crystal; system; functional; remark; length of the new lanthanum–oxygen bond in the reaction product [angstrom]
α-cristobalite SiO2(101) with 4.9 single silanols per nm²; "reaction Al-O-H* + LaCp3 → Al-O-La(C5H5)2* + CpH (next cycle's ligand exchange; following O-H* + AlMe3 → O-AlMe2* + CH4 and then O-AlMe2* + H2O → O-AlMe(OH)* + CH4 and then O-AlMe(OH)* + H2O → O-Al(OH)2* + CH4; the grafted Al is bonded to one O and one OH of the surface), 1.63 nm² cell"; r²SCAN+rVV10; "the reference surface relaxed to a lower form; the starting fragment isn't quite the equation's"; 2.52